We ran r2SCAN meta-GGA on a Ga atom (bonded to 4 O; 3.95 Å from the defect) at interstitial H (charge -1; as a hydroxyl; nearest metals Ga at 2.4 Å, In at 2.8 Å, Zn at 2.9 Å, Zn at 3.0 Å and Ga at 3.6 Å) in a-InGaZnO (In:Ga:Zn = 3:2:1) (remark: not checked against measurements; a learned potential made the glass; it may ionize in a larger cell; metals trap two of the electrons, and in HSE06 such forms are almost never as stable as charge +1; includes a lasting rearrangement of the glass; without the cell's charged background, about 0.2 eV higher per unit of positive charge; with the core hole its sign may differ) and found that its initial-state Ga 1s core-level shift (CLS) from the mean Ga binding energy in the defect-free film is -0.14 eV and its initial-state chemical shift of the Ga 1s XPS binding energy from the same atom's defect-free value is -0.05 eV.

When a Ga atom (bonded to 4 O; 3.47 Å from the defect) at an O vacancy holding one H (charge -1; as H on metal; the missing O was bonded to 3 Ga; nearest metals Ga at 1.4 Å, Ga at 1.9 Å, Ga at 2.0 Å, Ga at 3.2 Å and Ga at 3.5 Å) in amorphous InGaO_x (In/Ga = 1/5) is calculated with r2SCAN meta-GGA (remark: not checked against measurements; a learned potential made the glass; metals trap two of the electrons, and in HSE06 such forms are almost never as stable as charge +1; without the cell's charged background, about 0.2 eV higher per unit of positive charge; with the core hole its sign may differ), the initial-state Ga 1s core-level shift (CLS) from the mean Ga binding energy in the defect-free film is 0.15 eV and the initial-state chemical shift of the Ga 1s XPS binding energy from the same atom's defect-free value is -0.01 eV.